{"formula": "the reaction SiH2Cl2* → SiH2Cl* + Cl* on Si-terminated C54-TiSi2(111) precovered with 1.7 C6H6 per nm²", "case": "1.82 nm² cell", "xc": "rev-vdW-DF2", "remark": "this method missed its lab check on clean surfaces' barriers; the saddle has no imaginary mode on a rigid slab", "activation energy of the reverse reaction from the separately adsorbed products [eV]": 0.57, "ETS − E(gas-phase reactant) [eV]": -0.49}
{"formula": "reaction SiH2I2* → SiHI2* + H* on Ni-terminated δ-Ni2Si(100) (b < a < c) with 22.9 Ni per nm² preadsorbed", "case": "supercell area of 1.05 nm²", "xc": "optB88-vdW//rev-vdW-DF2", "remark": "the same calculation in rev-vdW-DF2 missed its lab check on clean surfaces' barriers; an adsorbed state may be short-lived; the saddle is mainly another motion than the bond's breaking; further bonds break past the saddle", "activation energy of the reverse reaction from the separately adsorbed products [eV]": 1.70}
{"formula": "reaction MoCp(CO)2* → Mo(CO)2* + (Cp)* on Mo(110) precovered with 11.4 O per nm²", "case": "supercell area of 1.75 nm²", "xc": "RPBE//rev-vdW-DF2", "remark": "the layer rearranges into a higher form than its reference, and a lower one may exist; the layer has a lower arrangement that the search missed; the barrier may be far too high, as the path may not begin at the reactant's lowest pose; the surface itself rearranges; the saddle is mainly another motion than the bond's breaking", "activation energy of the reverse reaction from the separately adsorbed products [eV]": 0.82}
{"formula": "the reaction SiH3Cl* → SiH3* + Cl* on Ni/Si-terminated NiSi(111) precovered with 1.7 CH2CHCH2 per nm²", "case": "1.16 nm² cell", "xc": "RPBE//rev-vdW-DF2", "activation energy of the reverse reaction from the separately adsorbed products [eV]": 1.60, "ETS − E(gas-phase reactant) [eV]": 0.51}
{"formula": "Cl loss from SiH2Cl2* to give SiH2Cl* and Cl* on the Si-terminated (10-12) facet of NbSi2 already carrying 6.5 Br adatoms per nm²", "case": "supercell area of 1.53 nm²", "xc": "RPBE//rev-vdW-DF2", "remark": "the surface itself rearranges; the layer rearranges into a higher form than its reference, and a lower one may exist; only an estimate, as no saddle converged", "activation energy of the reverse reaction from the separately adsorbed products [eV]": 0.69, "ETS − E(gas-phase reactant) [eV]": 2.22}
{"formula": "surface reaction SiH4* → SiH3* + H* on silicon-terminated CoSi2(111) precovered with 6.3 CH2CHCH2/nm²", "case": "supercell area of 1.12 nm²", "xc": "optB88-vdW//rev-vdW-DF2", "remark": "the same calculation in rev-vdW-DF2 missed its lab check on clean surfaces' barriers; the surface itself rearranges; the layer rearranges into a higher form than its reference, and a lower one may exist; the barrier may be too high, as the path starts above the reactants' lowest state; the search may have missed a lower arrangement of the layer; the barrier may be too low, as DFT didn't follow the whole path", "activation energy of the reverse reaction from the separately adsorbed products [eV]": 1.89}
{"formula": "Cl loss from Al(CH3)2Cl* to give Al(CH3)2* and Cl* on the Al-terminated (110) facet of Al3Ta already carrying 8.6 C adatoms per nm²", "case": "supercell area of 1.4 nm²", "xc": "optB88-vdW//rev-vdW-DF2", "remark": "the same calculation in rev-vdW-DF2 missed its lab check on clean surfaces' barriers; the surface itself rearranges; the layer rearranges into a higher form than its reference, and a lower one may exist; the layer rearranges into a lower form than its reference; the layer has a lower arrangement that the search missed; may include a further rebuilding of the surface; further bonds break past the saddle", "activation energy of the reverse reaction from the separately adsorbed products [eV]": 1.07}
{"formula": "Si2H6* → 2SiH3* step on Si-terminated Mo3Si(110) + 8.9 Si/nm²", "case": "supercell area of 1.35 nm²", "xc": "RPBE//rev-vdW-DF2", "activation energy of the reverse reaction from the separately adsorbed products [eV]": 2.03, "ETS − E(gas-phase reactant) [eV]": 1.08}
{"formula": "HCHO* → HCO* + H* on EtCp-precovered Ru(0001) (1.9 EtCp/nm²)", "case": "supercell area of 1.59 nm²", "xc": "r²SCAN+rVV10//rev-vdW-DF2", "remark": "the same calculation in rev-vdW-DF2 missed its lab check on clean surfaces' barriers; an adsorbed state may be short-lived", "activation energy of the reverse reaction from the separately adsorbed products [eV]": 0.45}